DFT results

Task: estimate the r2SCAN + Boltzmann transport with a constant mean free path result for tetragonal Cd5Au3 (I4/mcm, #140) (r2SCAN structure) (remark: this method missed its lab check).
Answer: 1/(e·abs(mean RH)) at 295 K 1.12 ×10²² cm⁻³ and μH/λ at 295 K (mean free path λ in nm) 2.47 cm²/(V s)

Task: estimate the HSE06 + Boltzmann transport with a constant mean free path result for C11b Ni2Ta (r2SCAN structure) (remark: the same calculation in r2SCAN missed its lab check; the lattice has imaginary phonons at 295 K in one or more functionals).
Answer: 1/(e·abs(mean RH)) at 295 K 6.71 ×10²² cm⁻³ and μH/λ at 295 K (mean free path λ in nm) 0.676 cm²/(V s)

Q: What does HSE06 + Boltzmann transport with a constant mean free path give for Ni3S2 (R32) (r2SCAN structure) (remark: the same calculation in r2SCAN missed its lab check)?
A: The 1/(e·abs(mean RH)) at 295 K is 4.78 ×10²² cm⁻³ and the μH/λ at 295 K (mean free path λ in nm) is 0.829 cm²/(V s).

Task: estimate the r2SCAN + Boltzmann transport with a constant mean free path result for half-Heusler SnAuMg (F-43m, #216) (r2SCAN structure) (remark: this method missed its lab check).
Answer: 1/(e·abs(mean RH)) at 295 K 2.78 ×10²² cm⁻³ and μH/λ at 295 K (mean free path λ in nm) 1.87 cm²/(V s)

Q: What does PBEsol + Boltzmann transport with a constant mean free path give for MnP-type molybdenum monoarsenide (r2SCAN structure, axes b < a < c) (remark: the same calculation in r2SCAN missed its lab check)?
A: The 1/(e·abs(mean RH)) at 295 K is 3.33 ×10²² cm⁻³ and the μH/λ at 295 K (mean free path λ in nm) is 1.04 cm²/(V s).

Task: estimate the r2SCAN + spin-orbit coupling + Boltzmann transport with a constant mean free path result for tetragonal Nb5Sr2O9 (P4/mmm, #123) (r2SCAN structure) (remark: the same calculation in r2SCAN missed its lab check; so anisotropic that a polycrystal's value can lie far from the mean).
Answer: 1/(e·abs(mean RH)) at 295 K 1.92 ×10²² cm⁻³ and μH/λ at 295 K (mean free path λ in nm) 1.09 cm²/(V s)

Task: estimate the LAK + Boltzmann transport with a constant mean free path result for LaOsSi3 (I4mm) (r2SCAN structure) (remark: the same calculation in r2SCAN missed its lab check).
Answer: 1/(e·abs(mean RH)) at 295 K 4.15 ×10²² cm⁻³ and μH/λ at 295 K (mean free path λ in nm) 0.856 cm²/(V s)

Q: What does r2SCAN + Boltzmann transport with a constant mean free path give for orthorhombic RhSc3C4 (Immm, #71) (r2SCAN structure, axes a < b < c) (remark: this method missed its lab check; the lattice has imaginary phonons at 295 K in one or more functionals; so anisotropic that a polycrystal's value can lie far from the mean)?
A: The 1/(e·abs(mean RH)) at 295 K is 2.97 ×10²² cm⁻³ and the μH/λ at 295 K (mean free path λ in nm) is 1.18 cm²/(V s).

Q: What does HSE06 + Boltzmann transport with a constant mean free path give for orthorhombic Rh2Ta (Pnma, #62) (r2SCAN structure, axes b < a < c) (remark: the same calculation in r2SCAN missed its lab check)?
A: The 1/(e·abs(mean RH)) at 295 K is 0.704 ×10²² cm⁻³ and the μH/λ at 295 K (mean free path λ in nm) is 3.31 cm²/(V s).

Q: What does r2SCAN + Boltzmann transport with a constant mean free path give for monoclinic Ru2Y5 (C2/c, #15) (r2SCAN structure, axes b < c < a) (remark: this method missed its lab check; the bands' parts of the mean Hall coefficient nearly cancel, so unequal scattering could change even its sign)?
A: The 1/(e·abs(mean RH)) at 295 K is 0.904 ×10²² cm⁻³ and the μH/λ at 295 K (mean free path λ in nm) is 2.12 cm²/(V s).

Q: What does r2SCAN + Boltzmann transport with a constant mean free path give for rhombohedral Ag2Sr3 (R-3, #148) (r2SCAN structure) (remark: this method missed its lab check; the bands' parts of the mean Hall coefficient nearly cancel, so unequal scattering could change even its sign)?
A: The 1/(e·abs(mean RH)) at 295 K is 5.94 ×10²² cm⁻³ and the μH/λ at 295 K (mean free path λ in nm) is 0.341 cm²/(V s).

Q: What does r2SCAN + spin-orbit coupling + Boltzmann transport with a constant mean free path give for LaAuCd (P-62m) (r2SCAN structure) (remark: the same calculation in r2SCAN missed its lab check)?
A: The 1/(e·abs(mean RH)) at 295 K is 4.79 ×10²² cm⁻³ and the μH/λ at 295 K (mean free path λ in nm) is 0.736 cm²/(V s).

Q: What does LAK + Boltzmann transport with a constant mean free path give for Ti2GeC MAX phase (P63/mmc, #194) (r2SCAN structure) (remark: the same calculation in r2SCAN missed its lab check)?
A: The 1/(e·abs(mean RH)) at 295 K is 3.71 ×10²² cm⁻³ and the μH/λ at 295 K (mean free path λ in nm) is 1.35 cm²/(V s).

Task: estimate the r2SCAN + Boltzmann transport with a constant mean free path result for Y2Ni12As7 (P-6) (r2SCAN structure) (remark: this method missed its lab check; so anisotropic that a polycrystal's value can lie far from the mean).
Answer: 1/(e·abs(mean RH)) at 295 K 0.840 ×10²² cm⁻³ and μH/λ at 295 K (mean free path λ in nm) 2.73 cm²/(V s)

Q: What does LAK + Boltzmann transport with a constant mean free path give for SrAu2In2 (Pnma) (r2SCAN structure, axes b < a < c) (remark: the same calculation in r2SCAN missed its lab check)?
A: The 1/(e·abs(mean RH)) at 295 K is 10.7 ×10²² cm⁻³ and the μH/λ at 295 K (mean free path λ in nm) is 0.279 cm²/(V s).

Task: estimate the HSE06 + Boltzmann transport with a constant mean free path result for SrCu2As2 (I4/mmm) (r2SCAN structure) (remark: the same calculation in r2SCAN missed its lab check).
Answer: 1/(e·abs(mean RH)) at 295 K 1.13 ×10²² cm⁻³ and μH/λ at 295 K (mean free path λ in nm) 2.31 cm²/(V s)

Task: estimate the LAK + Boltzmann transport with a constant mean free path result for rhombohedral TaHgS2 (R-3m, #166) (r2SCAN structure) (remark: the same calculation in r2SCAN missed its lab check; without dispersion, so weakly bound layers or chains may lie too far apart; the lattice has imaginary phonons at 295 K in one or more functionals; so anisotropic that a polycrystal's value can lie far from the mean).
Answer: 1/(e·abs(mean RH)) at 295 K 2.26 ×10²² cm⁻³ and μH/λ at 295 K (mean free path λ in nm) 1.35 cm²/(V s)

Task: estimate the PBEsol + Boltzmann transport with a constant mean free path result for rhombohedral Pd3Ca2Ge (R-3m, #166) (r2SCAN structure) (remark: the same calculation in r2SCAN missed its lab check).
Answer: 1/(e·abs(mean RH)) at 295 K 2.51 ×10²² cm⁻³ and μH/λ at 295 K (mean free path λ in nm) 1.28 cm²/(V s)

Task: estimate the r2SCAN + Boltzmann transport with a constant mean free path result for ZrNiSb (Pnma) (r2SCAN structure, axes b < a < c) (remark: this method missed its lab check).
Answer: 1/(e·abs(mean RH)) at 295 K 1.72 ×10²² cm⁻³ and μH/λ at 295 K (mean free path λ in nm) 1.69 cm²/(V s)

Q: What does PBEsol + Boltzmann transport with a constant mean free path give for cubic RhSr2 (Fm-3m, #225) (r2SCAN structure) (remark: the same calculation in r2SCAN missed its lab check; the lattice has imaginary phonons at 295 K in one or more functionals)?
A: The 1/(e·abs(mean RH)) at 295 K is 5.98 ×10²² cm⁻³ and the μH/λ at 295 K (mean free path λ in nm) is 0.620 cm²/(V s).

Q: What does HSE06 + Boltzmann transport with a constant mean free path give for tetragonal Pd2SrSb2 (P4/nmm, #129) (r2SCAN structure) (remark: the same calculation in r2SCAN missed its lab check; so anisotropic that a polycrystal's value can lie far from the mean)?
A: The 1/(e·abs(mean RH)) at 295 K is 9.43 ×10²² cm⁻³ and the μH/λ at 295 K (mean free path λ in nm) is 0.352 cm²/(V s).

Task: estimate the LAK + Boltzmann transport with a constant mean free path result for Ta2Se3 (P21/m) (r2SCAN structure, axes b < a < c) (remark: the same calculation in r2SCAN missed its lab check; so anisotropic that a polycrystal's value can lie far from the mean).
Answer: 1/(e·abs(mean RH)) at 295 K 1.21 ×10²² cm⁻³ and μH/λ at 295 K (mean free path λ in nm) 1.32 cm²/(V s)

Task: estimate the LAK + Boltzmann transport with a constant mean free path result for hexagonal Al3Zr5C (P63/mcm, #193) (r2SCAN structure) (remark: the same calculation in r2SCAN missed its lab check; so anisotropic that a polycrystal's value can lie far from the mean).
Answer: 1/(e·abs(mean RH)) at 295 K 4.00 ×10²² cm⁻³ and μH/λ at 295 K (mean free path λ in nm) 0.968 cm²/(V s)

Q: What does r2SCAN + spin-orbit coupling + Boltzmann transport with a constant mean free path give for hexagonal Al3NiY3Ge2 (P-62m, #189) (r2SCAN structure) (remark: the same calculation in r2SCAN missed its lab check)?
A: The 1/(e·abs(mean RH)) at 295 K is 9.87 ×10²² cm⁻³ and the μH/λ at 295 K (mean free path λ in nm) is 0.286 cm²/(V s).

Q: What does LAK + Boltzmann transport with a constant mean free path give for MnP-type nickel monosilicide (r2SCAN structure, axes b < a < c) (remark: the same calculation in r2SCAN missed its lab check)?
A: The 1/(e·abs(mean RH)) at 295 K is 7.09 ×10²² cm⁻³ and the μH/λ at 295 K (mean free path λ in nm) is 0.695 cm²/(V s).

Q: What does PBEsol + Boltzmann transport with a constant mean free path give for hexagonal PdScGe (P-62m, #189) (r2SCAN structure) (remark: the same calculation in r2SCAN missed its lab check)?
A: The 1/(e·abs(mean RH)) at 295 K is 11.1 ×10²² cm⁻³ and the μH/λ at 295 K (mean free path λ in nm) is 0.383 cm²/(V s).

Q: What does LAK + Boltzmann transport with a constant mean free path give for orthorhombic Ir3Y2Si5 (Ibam, #72) (r2SCAN structure, axes c < a < b) (remark: the same calculation in r2SCAN missed its lab check)?
A: The 1/(e·abs(mean RH)) at 295 K is 4.17 ×10²² cm⁻³ and the μH/λ at 295 K (mean free path λ in nm) is 0.513 cm²/(V s).

Task: estimate the HSE06 + Boltzmann transport with a constant mean free path result for B2 osmium monosilicide (r2SCAN structure) (remark: the same calculation in r2SCAN missed its lab check; the mean Hall coefficient's sign depends on the scattering that is assumed).
Answer: 1/(e·abs(mean RH)) at 295 K 28.9 ×10²² cm⁻³ and μH/λ at 295 K (mean free path λ in nm) 0.139 cm²/(V s)

Task: estimate the LAK + Boltzmann transport with a constant mean free path result for cubic AlAu4 (P213, #198) (r2SCAN structure) (remark: the same calculation in r2SCAN missed its lab check; the mean Hall coefficient's sign depends on the scattering that is assumed).
Answer: 1/(e·abs(mean RH)) at 295 K 15.7 ×10²² cm⁻³ and μH/λ at 295 K (mean free path λ in nm) 0.177 cm²/(V s)

Q: What does r2SCAN + Boltzmann transport with a constant mean free path give for monoclinic Rh3Te4 (C2/m, #12) (r2SCAN structure, axes b < c < a) (remark: this method missed its lab check)?
A: The 1/(e·abs(mean RH)) at 295 K is 1.61 ×10²² cm⁻³ and the μH/λ at 295 K (mean free path λ in nm) is 1.84 cm²/(V s).

Q: What does PBEsol + Boltzmann transport with a constant mean free path give for hexagonal BeHfSi (P63/mmc, #194) (r2SCAN structure) (remark: the same calculation in r2SCAN missed its lab check)?
A: The 1/(e·abs(mean RH)) at 295 K is 0.900 ×10²² cm⁻³ and the μH/λ at 295 K (mean free path λ in nm) is 1.74 cm²/(V s).

Q: What does r2SCAN + Boltzmann transport with a constant mean free path give for cubic SnY3C (Pm-3m, #221) (r2SCAN structure) (remark: this method missed its lab check)?
A: The 1/(e·abs(mean RH)) at 295 K is 0.906 ×10²² cm⁻³ and the μH/λ at 295 K (mean free path λ in nm) is 3.05 cm²/(V s).